Simulation summary

With AM05, we obtain for substitutional tin on the indium site (site 2 of 2) in tetragonal Mg₁₂PtIn₃ [P4/mmm] (1 in every 6 substituted) a density of states within about 0.4 eV of the Fermi level of 0.404 states/eV per atom.
With GFN1-xTB (tight binding), we obtain for substitutional antimony on the germanium site (site 3 of 4) in rhombohedral Ge₄C [R3̄m] (1 in every 24 substituted) a density of states within about 0.4 eV of the Fermi level of 0.121 states/eV per atom.
Calculations on cubic FeIr₃ [Pm3̄m] with DFT-r2SCAN yield a density of states within about 0.4 eV of the Fermi level of 0.864 states/eV per atom and a spin polarisation near the Fermi level of 24.09 %.
With OFR2, we obtain for triclinic Sb₃Se₂S [P1] a density of states within about 0.4 eV of the Fermi level of 0.149 states/eV per atom.
With DFT-r2SCAN, we obtain for monoclinic Ba₂AgB₂O₆ [C2/m] a density of states within about 0.4 eV of the Fermi level of 0.116 states/eV per atom.
With DFT-PBEsol, we obtain for substitutional rhenium on the scandium site in B1 ScN (with 12.5% rhenium) a density of states within about 0.4 eV of the Fermi level of 0.256 states/eV per atom.
Calculations on a neutral Co-on-C antisite in La2CoCuC [P4/mmm] (30-atom cell) with DFT-HSE06 yield a density of states within about 0.4 eV of the Fermi level of 0.448 states/eV per atom.
Calculations on substitutional copper on the cobalt site (14-fold site) in orthorhombic Co₆Al₅Ge [Cmmm] (with 5.56% copper) with DFT-r2SCAN yield a density of states within about 0.4 eV of the Fermi level of 0.373 states/eV per atom, a spin polarisation near the Fermi level of 38.02 %, a net spin moment of the cell of 8.585 μB and a largest spin moment on one atom of 0.748 μB.
Calculations on orthorhombic Ti₅C₂N₃ [Immm] with DFT-HSE06 yield a density of states within about 0.4 eV of the Fermi level of 0.273 states/eV per atom.
With OFR2, we obtain for substitutional copper on the iron site in orthorhombic Mn₂FeCo [Pmm2] (1 in every 8 substituted) a density of states within about 0.4 eV of the Fermi level of 1.203 states/eV per atom.
With rVV10, we obtain for Hf2ZrTaS8 [Cm] a density of states within about 0.4 eV of the Fermi level of 0.304 states/eV per atom.
Calculations on substitutional germanium on the carbon site (site 3 of 3) in monoclinic Zr₈C₄O₃ [C2/m] (1 in every 8 substituted) with DFT-r2SCAN yield a density of states within about 0.4 eV of the Fermi level of 0.342 states/eV per atom.
Calculations on a neutral Au interstitial in Ba2Pt3AuGa4 [P-4m2] (30-atom cell) with rMS-RPBEl yield a density of states within about 0.4 eV of the Fermi level of 0.480 states/eV per atom.
With DFT-r2SCAN, we obtain for a neutral K interstitial in K8Na3Tl13 [R-3m] (24-atom cell) (remark: doubtful: the average over energy may be far from the value at the Fermi level itself, and can even change the other way) a density of states within about 0.4 eV of the Fermi level of 0.292 states/eV per atom.
With rMS-RPBEl, we obtain for substitutional copper on the nickel site in orthorhombic MgNiSi [Pnma] (1 in every 8 substituted) a density of states within about 0.4 eV of the Fermi level of 0.359 states/eV per atom.
With DFT-r2SCAN, we obtain for neutral antisite iridium on the yttrium sublattice in cubic Y₄Ir₇Ge₆ [Im3̄m] (cell size N_atoms = 34) a density of states within about 0.4 eV of the Fermi level of 0.419 states/eV per atom.
Calculations on orthorhombic Sr₃Ca₅ [Cmmm] with DFT-r2SCAN yield a density of states within about 0.4 eV of the Fermi level of 1.116 states/eV per atom.
Calculations on a neutral aluminum-site vacancy in tetragonal MgSc₂Ru₄Al [P4/mmm] (cell size N_atoms = 32) with DFT-r2SCAN yield a density of states within about 0.4 eV of the Fermi level of 0.738 states/eV per atom.
Calculations on substitutional gallium on the zinc site in B2 ScZn (1 in every 16 substituted) with r²SCAN+D3(BJ)-ATM yield a density of states within about 0.4 eV of the Fermi level of 0.723 states/eV per atom.
Calculations on neutral interstitial tellurium in trigonal InGeGaTe₃ [P3m1] (cell size N_atoms = 24) with DFT-r2SCAN yield a density of states within about 0.4 eV of the Fermi level of 0.342 states/eV per atom.
Calculations on orthorhombic HfIrGe [Pnma] with optB88-vdW yield a density of states within about 0.4 eV of the Fermi level of 0.531 states/eV per atom.
Calculations on a neutral aluminum-site vacancy in tetragonal Zr₂Pd₂Ag₂InAl [P4̄m2] (cell size N_atoms = 32) with SCAN+rVV10 yield a density of states within about 0.4 eV of the Fermi level of 0.437 states/eV per atom.
With DFT-PBEsol, we obtain for trigonal Co₂Al₂Si [P3̄m1] a density of states within about 0.4 eV of the Fermi level of 0.581 states/eV per atom.
Calculations on Re substituting for Si in Co3Si [P63/mmc] (1 in 6) with OFR2 yield a density of states within about 0.4 eV of the Fermi level of 1.198 states/eV per atom.